* TaNbO5 (P21/m), -3.6% uniaxial strain along [010]: DFT (PBEsol) longest distance from Ta to its first shell of neighbours 2.235 Å, mean transverse strain 1.176 %
* Ta2O5 (Pmmn), +1.5% biaxial strain in the (001) plane: DFT (PBEsol) longest distance from Ta to its first shell of neighbours 2.227 Å, strain normal to the (001) plane -0.383 %
* SbTaCl$_8$ (Cmmm): PBE+D3(BJ) longest distance from Ta to its first shell of neighbours 2.392 Å
* ordered TaAs$_{0.5}$P$_{0.5}$ (Imm2), (100) plane strained biaxially by +0.8%: DFT (PBEsol) longest distance from Ta to its first shell of neighbours 2.610 Å, strain normal to the (100) plane -0.677 %
* zirconium tantalum titanium silicide ZrTaTi$_2$Si$_4$ (Cmmm), (001) plane strained biaxially by -0.75%: DFT (PBEsol) longest distance from Ta to its first shell of neighbours 2.869 Å, strain normal to the (001) plane 0.882 %
* TaNbW2 (P2/m), -2% uniaxial strain along [100]: DFT (PBEsol) longest distance from Ta to its first shell of neighbours 2.789 Å, mean transverse strain 0.735 %
* tantalum tungsten nitride TaWN$_2$ (Cm), (001) plane strained biaxially by +1.6%: DFT (r2SCAN) longest distance from Ta to its first shell of neighbours 2.108 Å, strain normal to the (001) plane -1.204 %
* tantalum tungsten molybdenum sulfide TaWMo$_2$S$_8$ (Imm2), (010) plane strained biaxially by +1.2%: r2SCAN+D3(BJ) longest distance from Ta to its first shell of neighbours 2.459 Å, strain normal to the (010) plane -0.348 %
* Cs2AgTaS4 (Fddd): DFT (PBEsol) longest distance from Ta to its first shell of neighbours 2.289 Å
* tantalum molybdenum nitride TaMoN$_2$ (Imm2), +2.4% axial strain in the [010] direction: DFT (PBEsol) longest distance from Ta to its first shell of neighbours 2.220 Å, mean transverse strain -0.582 %
* zirconium tantalum silicide ZrTaSi$_2$ (Pmmm): DFT (PBE) longest distance from Ta to its first shell of neighbours 2.669 Å
* tantalum tungsten arsenide TaWAs$_2$ (Pmm2), -0.5% axial strain in the [001] direction: DFT (PBEsol) longest distance from Ta to its first shell of neighbours 2.583 Å, mean transverse strain 0.135 %
* Ta3NbN4O4 (Cm), +3% biaxial strain in the (001) plane: DFT (r2SCAN) longest distance from Ta to its first shell of neighbours 2.487 Å, strain normal to the (001) plane -1.558 %
* intermetallic TiTaNbRu$_3$ (Pmm2), (001) plane strained biaxially by -1.5%: DFT (PBEsol) longest distance from Ta to its first shell of neighbours 3.325 Å, strain normal to the (001) plane 1.849 %
* Ta2WCN2 (Amm2), +3% axial strain in the [010] direction: DFT (PBE) longest distance from Ta to its first shell of neighbours 2.206 Å, mean transverse strain -0.800 %
* PdTaNbS6 (Cm), +1.5% uniaxial strain along [010]: PBE+D3(BJ) longest distance from Ta to its first shell of neighbours 2.584 Å, mean transverse strain -0.302 %